Computed values

P-type carriers in orthorhombic Be1 N2 Sn1 (space group Pna21) was studied in r²SCAN + SOC, where its thermoelectric power (TEP) at 900 K with doping of 1e+18 per cubic centimetre equals 731 μV/K, its thermoelectric power (TEP) at 900 K with doping of 1e+19 per cubic centimetre equals 534 μV/K, its thermoelectric power (TEP) at 900 K with doping of 1e+20 per cubic centimetre equals 341 μV/K and its thermoelectric power (TEP) at 900 K with doping of 1e+21 per cubic centimetre equals 172 μV/K.